First-principles data

Co1 Hf4 P1 in P4/mcc
functional: DFT (PBEsol)
electronic density of states near the Fermi level (within about 0.4 eV): 0.891 states/eV per atom

Rh1 Ru1 Te4 in P21/c, neutral ruthenium vacancy, 24-atom cell
functional: DFT (r2SCAN)
electronic density of states near the Fermi level (within about 0.4 eV): 0.389 states/eV per atom

orthorhombic copper germanium selenide, tin on the germanium site, 1 in 5
functional: hybrid DFT (HSE06)
remark: doubtful: the average over energy may be far from the value at the Fermi level itself, and can even change the other way
electronic density of states near the Fermi level (within about 0.4 eV): 0.051 states/eV per atom

As4 Ru6 Y1 in P-6m2, neutral native yttrium interstitial, 33-atom cell
functional: hybrid DFT (HSE06)
electronic density of states near the Fermi level (within about 0.4 eV): 0.316 states/eV per atom

Y-124 (Ba2YCu4O8) in Cmmm, lithium on the copper site (site 1 of 2), 12.5% Li
functional: MS1
electronic density of states near the Fermi level (within about 0.4 eV): 0.241 states/eV per atom

copper aluminate spinel, chlorine on the oxygen site, 12.5% Cl
functional: hybrid DFT (HSE06)
electronic density of states near the Fermi level (within about 0.4 eV): 0.000 states/eV per atom
total magnetic moment per cell: 1 μB
largest local spin magnetic moment μ_spin: 0.529 μB

C1 Ge4 Si1 in I-4m2
functional: HISS
electronic density of states near the Fermi level (within about 0.4 eV): 0.009 states/eV per atom

Ta2Ru in P-3m1, Pt substituting for Ru, 1 in 12
functional: r2SCAN+SOC
electronic density of states near the Fermi level (within about 0.4 eV): 0.521 states/eV per atom

Co1 Rh1 Si2 Sr1 in I-4m2, germanium on the silicon site, 1 in 10
functional: rVV10
electronic density of states near the Fermi level (within about 0.4 eV): 0.453 states/eV per atom

Co7 Ir5 in Pmm2, neutral iridium vacancy (site 1 of 5), 48-atom cell
functional: DFT (PBEsol)
electronic density of states near the Fermi level (within about 0.4 eV): 1.199 states/eV per atom
spin polarization ratio near the Fermi energy: -12.55 %
total magnetic moment per cell: 47.92 μB
largest local spin magnetic moment μ_spin: 1.860 μB

ordered Si0.5Ge0.25Sn0.25 in Pmm2
functional: HSE12s
electronic density of states near the Fermi level (within about 0.4 eV): 0.063 states/eV per atom

A15 niobium-germanium in Pm-3n, platinum on the germanium site, 1 in 8
functional: AM05
electronic density of states near the Fermi level (within about 0.4 eV): 1.024 states/eV per atom

Al4 Au3 Ca2 In1 in P-4m2, mercury on the indium site, 1 in 4
functional: OFR2
electronic density of states near the Fermi level (within about 0.4 eV): 0.410 states/eV per atom

Al2 Co2 Si1 in P-3m1, indium on the aluminum site, 1 in 12
functional: DFT (r2SCAN)
electronic density of states near the Fermi level (within about 0.4 eV): 0.570 states/eV per atom

Au2 Rh1 Sc1 in I-4m2, palladium on the gold site (site 2 of 2), 1 in 16
functional: DFT (r2SCAN)
electronic density of states near the Fermi level (within about 0.4 eV): 0.465 states/eV per atom

IrNi3Se8, sheet
functional: r2SCAN+SOC
electronic density of states near the Fermi level (within about 0.4 eV): 0.411 states/eV per atom